HSE06//r2SCAN+rVV10 gives initially bare MgO(100), after adsorbing 0.7 HCl per nm² (1.41 nm² cell) an E_VBM − E_vac for the upper half of the slab of -6.98 eV and a local LUMO energy in the slab's upper half (vacuum level as zero) of -1.53 eV.